Relaxed structures from a DFT study of the reaction Nb-O + HF → Nb-F + H-O of one molecule with one Nb-O bond in amorphous Nb2O5

They can include metastable forms, forms that only their symmetry keeps from distorting, and reference structures, such as a clean host or a free molecule. Many lattices were held, and may come from another functional. Learned potentials proposed many of the starting structures, and made any amorphous part.

A cell of the film after the reaction (1 F, 1 H, 30 Nb and 75 O atoms), relaxed in r2SCAN+rVV10:
107
Lattice="11.7496 0.6329 -0.6674 0.645 11.8443 -0.1247 -0.666 -0.1258 11.2873" pbc="T T T"
O 10.535 11.857 -0.627
Nb 10.327 3.881 0.121
O 2.051 1.45 0.34
Nb 5.344 5.566 0.335
O 3.071 9.379 0.384
O 4.652 1.603 0.543
O 11.697 6.793 0.527
Nb 11.555 10.683 0.535
Nb 6.423 11.978 0.456
O 11.232 2.245 0.619
O 3.803 4.314 0.815
O 8.938 5.057 0.752
O 8.009 10.594 0.942
Nb 8.509 8.738 1.145
O 4.42 6.936 1.168
O 10.431 9.249 1.246
O 6.528 4.859 1.512
Nb 3.499 2.699 1.619
O 7.218 7.511 1.62
O 5.381 10.876 1.592
Nb 2.93 8.057 1.659
O 1.299 11.022 1.851
O 10.999 4.288 1.976
O 10.428 11.828 2.05
O 6.839 0.982 2.145
Nb 1.002 1.026 2.208
Nb 11.61 7.599 2.164
O 1.758 3.073 2.304
Nb 8.124 5.838 2.321
O 9.583 7.249 2.301
O 1.055 8.499 2.261
F 2.203 6.389 2.537
Nb 8.732 11.629 2.625
O 2.981 0.686 2.703
O 3.82 9.069 2.972
O 4.474 2.942 3.219
Nb 4.402 10.866 3.249
O 8.376 9.757 3.28
O 8.894 4.834 3.699
O 6.753 6.269 3.764
O 0.518 1.583 3.885
Nb 0.533 3.648 3.955
O 0.278 5.613 4.032
O 11.64 8.894 4.01
O 5.933 10.728 4.244
H 0.371 9.05 4.371
O 8.585 12.022 4.521
O 2.921 10.901 4.649
O 2.392 3.856 4.766
O 11.227 3.997 4.848
Nb 4.095 3.221 5.081
Nb 7.652 9.975 5.101
O 5.216 4.745 5.421
Nb 9.467 4.224 5.476
Nb 6.214 6.344 5.501
O 7.091 8.345 5.492
O 3.541 1.404 5.588
O 8.705 2.576 5.631
O 4.641 7.418 5.712
O 5.942 2.243 5.767
Nb 11.207 9.297 6.007
O 9.507 9.955 5.979
O 8.128 5.776 6.084
O 10.592 7.444 6.139
Nb 7.335 1.238 6.19
O 0.565 10.233 6.247
Nb 2.43 10.611 6.375
O 7.113 11.239 6.503
O 2.871 8.835 6.735
O 3.684 3.282 7.177
O 10.117 4.776 7.152
O 4.293 11.048 7.177
Nb 9.456 6.614 7.415
Nb 3.413 1.254 7.48
O 1.571 0.459 7.565
O 5.918 6.498 7.644
Nb 4.156 7.62 7.579
O 3.276 5.917 7.819
O 7.969 1.356 7.941
O 8.259 7.991 7.864
O 5.04 0.958 8.318
O 5.575 8.881 8.306
O 0.321 8.592 8.354
Nb 6.026 10.783 8.373
Nb 3.044 4.259 8.721
O 11.225 1.953 8.817
O 10.755 7.008 8.865
O 8.272 5.754 9.041
O 7.73 10.979 9.005
O 2.481 2.219 9.065
Nb 7.059 7.07 9.158
O 3.05 8.15 9.187
O 1.781 10.765 9.547
O 1.414 4.71 9.581
Nb 1.104 0.889 9.756
Nb 7.983 0.894 9.825
O 4.38 4.347 9.919
Nb 1.533 8.938 9.909
O 5.265 10.977 10.118
O 8.579 2.667 10.306
O 11.547 9.809 10.308
O 10.958 4.547 10.372
O 5.67 6.505 10.401
O 7.806 8.202 10.643
Nb 0.143 5.625 10.707
O 6.492 1.039 10.832
O 1.327 7.046 11.112

A cell of the film after the gas was taken out (30 Nb and 75 O atoms), relaxed in r2SCAN+rVV10:
105
Lattice="11.7496 0.6329 -0.6674 0.645 11.8443 -0.1247 -0.666 -0.1258 11.2873" pbc="T T T"
Nb 10.283 3.928 0.147
O 1.78 1.025 0.173
O 3.093 9.57 0.222
Nb 5.308 5.604 0.37
Nb 11.38 10.835 0.415
Nb 6.303 12.021 0.414
O 4.462 1.626 0.534
O 11.146 2.235 0.648
O 11.71 6.814 0.569
O 8.931 5.125 0.779
O 7.959 10.659 0.881
O 3.849 4.362 0.987
O 4.339 6.953 1.248
Nb 8.503 8.808 1.158
O 10.481 9.346 1.198
Nb 2.982 8.266 1.442
O 6.536 4.923 1.507
O 7.198 7.596 1.631
O 5.352 10.958 1.607
Nb 3.595 2.736 1.809
O 1.181 10.932 1.913
O 10.282 11.987 1.919
Nb 0.983 0.945 2.009
O 11.001 4.304 1.985
O 6.718 1.056 2.102
O 1.756 2.988 2.091
Nb 8.102 5.914 2.346
O 9.556 7.314 2.299
Nb 11.596 7.642 2.353
O 1.345 8.059 2.404
Nb 8.625 11.72 2.565
O 2.941 0.733 2.689
O 3.84 9.188 2.88
O 8.325 9.821 3.213
O 4.629 2.934 3.337
Nb 4.361 10.934 3.299
O 8.903 4.922 3.711
O 0.555 1.569 3.795
O 0.567 5.584 3.841
O 6.714 6.286 3.77
Nb 0.534 3.472 3.95
O 11.434 8.72 4.024
O 5.92 10.788 4.245
O 8.541 12.068 4.476
O 2.402 3.803 4.672
O 2.897 10.899 4.677
O 11.22 4.098 4.839
Nb 7.623 10.006 5.06
Nb 4.093 3.259 5.179
Nb 9.431 4.271 5.496
O 5.188 4.787 5.471
Nb 6.198 6.39 5.522
O 7.054 8.376 5.463
O 3.566 1.399 5.589
O 8.692 2.609 5.589
O 4.61 7.42 5.738
O 5.931 2.291 5.78
Nb 11.163 9.236 5.795
O 9.47 9.925 5.847
O 8.083 5.772 6.114
Nb 7.312 1.267 6.158
O 10.517 7.394 6.232
O 0.508 10.204 6.304
Nb 2.368 10.578 6.395
O 7.113 11.265 6.489
O 2.851 8.816 6.753
O 3.605 3.292 7.196
O 10.06 4.753 7.192
O 4.221 11.054 7.212
O 1.499 0.509 7.433
Nb 3.355 1.263 7.467
Nb 9.42 6.603 7.502
Nb 4.11 7.579 7.623
O 5.874 6.503 7.672
O 7.887 1.466 7.923
O 3.234 5.871 7.872
O 8.2 7.991 7.88
O 0.356 8.406 8.242
O 4.985 0.974 8.299
O 5.545 8.893 8.315
Nb 5.964 10.79 8.358
O 11.071 1.917 8.633
Nb 2.96 4.233 8.824
O 10.671 7.026 8.97
O 7.653 11.051 9.009
O 2.368 2.193 9.051
O 8.187 5.771 9.112
Nb 7.003 7.114 9.188
O 3.047 8.121 9.204
O 1.643 10.671 9.204
Nb 0.936 0.792 9.565
Nb 1.409 8.87 9.72
Nb 7.829 1.018 9.784
O 1.426 4.728 9.758
O 4.319 4.329 10.008
O 5.174 10.996 10.096
O 8.501 2.729 10.345
O 10.893 4.537 10.348
O 11.56 9.887 10.319
O 5.575 6.573 10.419
O 9.786 11.828 10.509
O 7.777 8.25 10.66
O 6.34 1.157 10.793
Nb 0.055 5.679 10.847
O 1.32 7.129 11.096

A cell of the film with the gas or its products, at a minimum along the reaction's path (1 F, 1 H, 30 Nb and 75 O atoms), relaxed in r2SCAN+rVV10:
107
Lattice="11.3899 -0.5111 0.0413 -0.4884 11.5831 0.5263 0.0426 0.534 10.9137" pbc="T T T"
O 10.121 0.426 0.217
O 3.254 2.205 0.836
O 7.442 7.287 0.832
Nb 0.571 8.471 0.804
O 7.373 0.095 0.945
O 2.605 4.683 0.889
O 10.064 7.067 0.853
O 0.875 6.574 0.967
O -0.022 3.927 1.14
O 8.516 4.817 1.222
Nb 6.667 5.42 1.232
Nb 3.068 6.445 1.197
Nb 10.422 5.079 1.253
O 4.889 6.405 1.27
O 2.538 8.49 1.437
O 4.996 9.715 1.367
Nb 1.678 3.036 1.496
O 5.849 3.789 1.677
Nb 8.953 -0.102 1.763
O 8.96 9.63 1.819
O 5.524 1.197 2.268
O 0.789 1.558 2.589
O 0.142 9.063 2.562
Nb 5.338 10.975 2.786
O 9.065 1.285 3.009
O 10.582 5.382 3.085
O 2.776 6.36 3.126
O 3.326 10.695 3.093
O 2.119 3.666 3.223
O 6.727 5.87 3.16
Nb 5.51 2.828 3.348
O 8.762 7.647 3.34
O 7.125 10.409 3.567
Nb 10.215 8.613 3.93
O 4.6 4.346 4.046
O 9.95 10.499 4.12
Nb 0.418 0.779 4.228
O 7.139 2.837 4.152
O 4.152 1.845 4.387
Nb 2.834 5.022 4.387
Nb 7.44 6.845 4.53
O 5.861 8.229 4.607
O 9.977 3.498 4.76
O 5.034 10.758 4.764
Nb 8.847 2.019 4.912
Nb 2.959 10.442 4.905
O 1.067 10.766 4.866
Nb 10.654 5.285 5.073
O 1.088 5.42 5.135
O 10.849 7.333 5.12
O 7.703 0.351 5.194
O 10.379 0.918 5.333
O 8.696 5.745 5.282
O 1.652 1.589 5.442
O 3.212 8.697 5.445
O 8.253 8.653 5.609
Nb 6.809 10.2 5.556
O 3.787 6.168 5.759
Nb 4.816 7.763 6.139
Nb 3.431 1.663 6.164
O 6.505 6.625 6.313
O 2.922 3.832 6.392
O 5.339 2.312 6.611
O 3.179 11.405 6.588
O 8.142 2.502 6.669
O 5.498 9.491 6.926
H 1.518 3.372 7.132
O 10.625 4.994 7.054
O 10.422 9.227 7.26
O 7.809 10.222 7.464
Nb 8.692 8.414 7.566
F 0.727 3.153 7.654
O 5.449 4.616 7.726
Nb 3.577 5.145 7.655
Nb 6.614 2.58 7.831
O 1.53 9.593 7.849
O 2.089 6.438 7.885
O 8.624 6.491 7.999
O 4.694 6.963 7.994
O 3.135 1.684 8.124
O 6.785 0.632 8.205
O 0.101 0.48 8.442
Nb 6.626 6.13 8.385
O 7.674 4.273 8.532
Nb 9.611 4.644 8.546
O 6.979 8.161 8.615
Nb 1.964 8.043 8.816
Nb 6.377 10.336 8.849
Nb -0.104 10.178 8.904
O 9.956 2.779 8.989
O 3.229 4.168 9.181
O 9.4 8.885 9.343
O 5.456 2.56 9.527
O 4.599 9.935 9.493
Nb 11.127 1.473 9.641
O 0.285 8.142 9.559
Nb 3.673 2.333 9.86
O 10.304 5.347 10.04
O 6.389 5.9 10.189
O 3.16 7.765 10.243
O 1.691 10.019 10.283
O 7.433 10.22 10.329
O 1.262 2.574 10.396
O 3.793 0.442 10.506
O 10.801 9.824 10.952
Nb 3.58 10.222 11.056
Nb 8.765 9.01 11.278

A cell of the film after the reaction (1 F, 1 H, 30 Nb and 75 O atoms), relaxed in r2SCAN+rVV10:
107
Lattice="11.3899 -0.5111 0.0413 -0.4884 11.5831 0.5263 0.0426 0.534 10.9137" pbc="T T T"
O 10.094 0.468 0.316
O 10.046 7.063 0.825
O 7.414 7.253 0.844
Nb 0.534 8.495 0.774
O 3.27 2.242 0.908
O 2.564 4.711 0.913
O 0.86 6.596 0.917
O 7.357 0.031 0.984
O -0.03 3.903 1.102
O 8.532 4.805 1.215
Nb 10.428 5.066 1.207
Nb 6.663 5.375 1.225
O 4.875 6.334 1.231
Nb 3.055 6.468 1.156
O 2.492 8.516 1.443
O 4.992 9.665 1.367
Nb 1.68 3.053 1.548
O 5.899 3.718 1.672
Nb 8.934 -0.143 1.824
O 8.952 9.6 1.832
O 5.505 1.13 2.288
O 0.099 9.07 2.535
O 0.79 1.552 2.64
Nb 5.332 10.907 2.802
O 9.007 1.267 3.042
O 10.605 5.363 3.05
O 2.797 6.461 3.104
O 3.318 10.612 3.099
O 2.062 3.705 3.249
O 6.696 5.839 3.154
Nb 5.489 2.773 3.331
O 8.713 7.63 3.338
O 7.103 10.338 3.599
O 4.56 4.325 3.943
Nb 10.169 8.61 3.9
O 9.923 10.501 4.113
O 7.085 2.802 4.187
Nb 0.417 0.757 4.264
Nb 2.871 5.11 4.337
O 4.093 1.804 4.371
Nb 7.411 6.808 4.531
O 5.793 8.166 4.644
O 9.953 3.48 4.761
O 5.003 10.711 4.784
Nb 8.823 1.996 4.94
Nb 2.939 10.37 4.908
O 1.056 10.734 4.867
Nb 10.659 5.271 5.02
O 1.098 5.411 5.108
O 10.821 7.328 5.076
O 7.685 0.305 5.196
O 8.688 5.718 5.248
O 10.36 0.901 5.346
O 1.627 1.54 5.523
O 3.187 8.636 5.473
O 8.193 8.609 5.628
Nb 6.766 10.159 5.59
O 3.781 6.086 5.815
Nb 3.457 1.585 6.162
O 2.961 3.765 6.198
Nb 4.794 7.689 6.19
O 6.484 6.563 6.32
H 2.009 3.683 6.441
O 5.334 2.211 6.557
O 3.185 11.336 6.604
O 8.126 2.443 6.692
O 10.618 5.016 7.009
O 5.434 9.425 6.963
O 10.308 9.275 7.253
O 7.733 10.176 7.479
Nb 8.595 8.331 7.597
O 5.421 4.48 7.676
Nb 6.559 2.571 7.823
Nb 3.411 5.125 7.811
O 2.242 6.756 7.818
O 1.444 9.79 7.839
F 1.567 4.42 7.982
O 8.588 6.407 7.976
O 4.714 6.808 8.065
O 6.738 0.583 8.193
O 3.157 1.85 8.154
O 0.074 0.539 8.441
Nb 6.581 5.978 8.366
O 7.705 4.173 8.537
Nb 9.644 4.614 8.502
O 6.931 8.087 8.606
Nb 2.008 8.275 8.819
O 10.213 2.769 8.878
Nb -0.209 10.211 8.85
Nb 6.316 10.314 8.856
O 9.341 8.815 9.344
O 3.566 4.344 9.458
O 0.298 8.21 9.509
O 4.504 9.964 9.476
O 5.515 2.476 9.553
Nb 11.153 1.426 9.748
Nb 3.716 2.367 9.918
O 10.298 5.341 10.001
O 6.428 5.812 10.188
O 3.169 7.855 10.262
O 1.675 10.074 10.298
O 7.385 10.178 10.335
O 1.345 2.536 10.376
O 3.793 0.48 10.557
O 10.743 9.846 10.917
Nb 3.549 10.247 11.089
Nb 8.72 8.989 11.28
